Calculated properties

Compound; Symmetry; Theory; Remark; ΔE_mix vs. P4/mmm Cs2AgF5 and P4/mmm K2AgF5 [meV per atom]
CsKAgF5; Pmmm, no. 47; PET-MAD-S 1.6 (machine-learned potential); doubtful: the cell and its end members may not have kept one structure; -0.885